First-principles data

1. Ta₂RuFe₃ (P6₃/mmc, #194): HSE06 D(E) averaged from about 0.4 eV below to about 0.4 eV above EF 0.555 states/eV per atom, near-EF spin polarization 23.50 %, maximum spin magnetic moment on a single atom 3.166 Bohr magnetons
2. Sn7Ge6Si3 (P3m1): r2SCAN+SOC D(E) averaged from about 0.4 eV below to about 0.4 eV above EF 0.127 states/eV per atom
3. TiNb₃C₃ (R3m, #160), neutral C vacancy defect (site 2 of 3), 28-site supercell: r2SCAN D(E) averaged from about 0.4 eV below to about 0.4 eV above EF 0.451 states/eV per atom
4. TaNb2WP4 (Pmm2): HSE06 D(E) averaged from about 0.4 eV below to about 0.4 eV above EF 0.275 states/eV per atom
5. La₂YGaN (P4/mmm, #123), neutral Y vacancy defect, 30-site supercell: AM05 D(E) averaged from about 0.4 eV below to about 0.4 eV above EF 0.573 states/eV per atom
6. TaFeGe (P6₃mc, #186), Mo substituting for Ta, 1 out of 12: PBEsol D(E) averaged from about 0.4 eV below to about 0.4 eV above EF 0.748 states/eV per atom, near-EF spin polarization -33.28 %, net spin magnetisation per cell 9.474 Bohr magnetons, maximum spin magnetic moment on a single atom 0.891 Bohr magnetons
7. AlB₃PAs₃ (Pm, #6), neutral As vacancy defect (site 2 of 3), 32-site supercell: PBEsol D(E) averaged from about 0.4 eV below to about 0.4 eV above EF 0.119 states/eV per atom
8. In4Se3S2 (C2/m), Si substituting for In (next to 3 S and 3 Se), 1 in 12: HSEsol D(E) averaged from about 0.4 eV below to about 0.4 eV above EF 0.179 states/eV per atom
9. BaCaPt₂Ga₂ (P3̄m1, #164), neutral Ca on the Ga site, 24-site supercell: r2SCAN+SOC D(E) averaged from about 0.4 eV below to about 0.4 eV above EF 0.546 states/eV per atom
10. Sn₂AsTe (R3m, #160), Ge substituting for As, 1 out of 7: PBEsol D(E) averaged from about 0.4 eV below to about 0.4 eV above EF 0.396 states/eV per atom
11. PtAu₂ (I4/mmm, #139): r2SCAN D(E) averaged from about 0.4 eV below to about 0.4 eV above EF 0.428 states/eV per atom
12. Y₅TeSe₅ (C2/m, #12): r2SCAN D(E) averaged from about 0.4 eV below to about 0.4 eV above EF 0.342 states/eV per atom